Calculated properties

antiperovskite Y₃InC | LDA | average volume per atom 22 Å³ per atom
K2NiCl4 [P4/mmm] | GGA-PBEsol | average volume per atom 28 Å³ per atom
SrPb₂Bi [P4/mmm, no. 123], -1.6% biaxial strain in the (110) plane | vdW-DF-C09 | average volume per atom 30 Å³ per atom
Fe2Zn3 [P-3m1] | HSE | average volume per atom 16 Å³ per atom
CdHgS₂ [I4̄2d, no. 122], +1% biaxial strain in the (100) plane | r2SCAN-L | average volume per atom 26 Å³ per atom
CaHfCu4Al2 [P-6m2] | SOGGA11 | average volume per atom 18 Å³ per atom
CdBe3SeTe3 [Amm2] | r2SCAN+SOC | average volume per atom 24 Å³ per atom
Sr₂Mg₃O₅ [Immm, no. 71], +1.6% uniaxial strain along [001] | rigid-ion Morse (force field) | average volume per atom 13 Å³ per atom